- tetragonal MgAl₂GeN₄ (space group I4̄2m): r2SCAN's bands fitted to HSE06's (with spin-orbit coupling) band gap used in the calculation (HSE06 with spin-orbit coupling) 4.69 eV
- spinel cadmium indium oxide (space group Fd3̄m): r2SCAN's bands fitted to HSE06's (with spin-orbit coupling) band gap used in the calculation (HSE06 with spin-orbit coupling) 2.53 eV
- Ag2MgGeS4 (space group I-4): r2SCAN's bands fitted to HSE06's (with spin-orbit coupling) band gap used in the calculation (HSE06 with spin-orbit coupling) 2.44 eV
- HgCd2Se3 (space group Cc): r2SCAN's bands fitted to HSE06's (with spin-orbit coupling) band gap used in the calculation (HSE06 with spin-orbit coupling) 0.81 eV
- chalcopyrite Ga₂AsP: r2SCAN's bands fitted to HSE06's (with spin-orbit coupling) band gap used in the calculation (HSE06 with spin-orbit coupling) 1.99 eV
- BeZnGe2As4 (space group I-4): r2SCAN's bands fitted to HSE06's (with spin-orbit coupling) band gap used in the calculation (HSE06 with spin-orbit coupling) 1.19 eV
- tetragonal MgZn₃Se₄ (space group I4̄2m): r2SCAN's bands fitted to HSE06's (with spin-orbit coupling) band gap used in the calculation (HSE06 with spin-orbit coupling) 2.50 eV
- CdSb-type zinc monoarsenide: r2SCAN's bands fitted to HSE06's (with spin-orbit coupling) band gap used in the calculation (HSE06 with spin-orbit coupling) 0.91 eV
- CaMgGeO₄ olivine: r2SCAN's bands fitted to HSE06's (with spin-orbit coupling) band gap used in the calculation (HSE06 with spin-orbit coupling) 5.59 eV
- trigonal CaCu₂S₂ (space group P3̄m1): r2SCAN's bands fitted to HSE06's (with spin-orbit coupling) band gap used in the calculation (HSE06 with spin-orbit coupling) 2.47 eV
- AuSbSe (space group Pca21): r2SCAN's bands fitted to HSE06's (with spin-orbit coupling) band gap used in the calculation (HSE06 with spin-orbit coupling) 0.69 eV
- MgHgSe2 (space group I-42d), temperature: 300, bands: hse06, carriers: holes, doping: 19: r2SCAN's bands fitted to HSE06's (with spin-orbit coupling) band gap used in the calculation (HSE06 with spin-orbit coupling) 1.60 eV
- InGaAsP (space group R3m): r2SCAN's bands fitted to HSE06's (with spin-orbit coupling) band gap used in the calculation (HSE06 with spin-orbit coupling) 0.72 eV
- CdV2O6 (space group Pbcn): r2SCAN's bands fitted to HSE06's (with spin-orbit coupling) band gap used in the calculation (HSE06 with spin-orbit coupling) 3.69 eV
- trigonal hafnium(IV) selenide (space group P3̄m1): r2SCAN's bands fitted to HSE06's (with spin-orbit coupling) band gap used in the calculation (HSE06 with spin-orbit coupling) 0.65 eV
- AgCd2GaTe4 (space group I-42m), temperature: 900, bands: hse06, carriers: holes, doping: 19: r2SCAN's bands fitted to HSE06's (with spin-orbit coupling) band gap used in the calculation (HSE06 with spin-orbit coupling) 1.31 eV
- PbGeO3 (space group R-3): r2SCAN's bands fitted to HSE06's (with spin-orbit coupling) band gap used in the calculation (HSE06 with spin-orbit coupling) 3.67 eV
- rhombohedral ScNbNi₂Pb₂ (space group R3m): r2SCAN's bands fitted to HSE06's (with spin-orbit coupling) band gap used in the calculation (HSE06 with spin-orbit coupling) 0.47 eV
- Y2BeO4 (space group Pnma): r2SCAN's bands fitted to HSE06's (with spin-orbit coupling) band gap used in the calculation (HSE06 with spin-orbit coupling) 5.76 eV
- orthorhombic AgInTeSe (space group I2₁2₁2₁), temperature: 300, bands: hse06, carriers: electrons, doping: 19: r2SCAN's bands fitted to HSE06's (with spin-orbit coupling) band gap used in the calculation (HSE06 with spin-orbit coupling) 0.81 eV
- MgGa2N2 (space group R-3m): r2SCAN's bands fitted to HSE06's (with spin-orbit coupling) band gap used in the calculation (HSE06 with spin-orbit coupling) 2.35 eV
- Zn2Si2SbAs3 (space group C2): r2SCAN's bands fitted to HSE06's (with spin-orbit coupling) band gap used in the calculation (HSE06 with spin-orbit coupling) 1.29 eV
- chalcopyrite CuBS₂: r2SCAN's bands fitted to HSE06's (with spin-orbit coupling) band gap used in the calculation (HSE06 with spin-orbit coupling) 2.76 eV
- WTeS (space group P-3m1): r2SCAN's bands fitted to HSE06's (with spin-orbit coupling) band gap used in the calculation (HSE06 with spin-orbit coupling) 0.71 eV
- tetragonal Hg₃BeTe₄ (space group I4̄2m), temperature: 600, bands: hse06, carriers: holes, doping: 19: r2SCAN's bands fitted to HSE06's (with spin-orbit coupling) band gap used in the calculation (HSE06 with spin-orbit coupling) 0.60 eV
- BiInSe3 (space group R3m): r2SCAN's bands fitted to HSE06's (with spin-orbit coupling) band gap used in the calculation (HSE06 with spin-orbit coupling) 0.64 eV
- hexagonal La₃CuSnSe₇ (space group P6₃): r2SCAN's bands fitted to HSE06's (with spin-orbit coupling) band gap used in the calculation (HSE06 with spin-orbit coupling) 2.05 eV
- rhombohedral MgHgTe₂ (space group R3m): r2SCAN's bands fitted to HSE06's (with spin-orbit coupling) band gap used in the calculation (HSE06 with spin-orbit coupling) 0.70 eV
- ilmenite-type TiSnO3 (space group R-3): r2SCAN's bands fitted to HSE06's (with spin-orbit coupling) band gap used in the calculation (HSE06 with spin-orbit coupling) 1.85 eV
- orthorhombic K₂CuTaSe₄ (space group Fddd): r2SCAN's bands fitted to HSE06's (with spin-orbit coupling) band gap used in the calculation (HSE06 with spin-orbit coupling) 2.84 eV
- orthorhombic Cu₂SiS₃ (space group Cmc2₁): r2SCAN's bands fitted to HSE06's (with spin-orbit coupling) band gap used in the calculation (HSE06 with spin-orbit coupling) 2.37 eV
- SrV2O6 (space group Pnma): r2SCAN's bands fitted to HSE06's (with spin-orbit coupling) band gap used in the calculation (HSE06 with spin-orbit coupling) 4.32 eV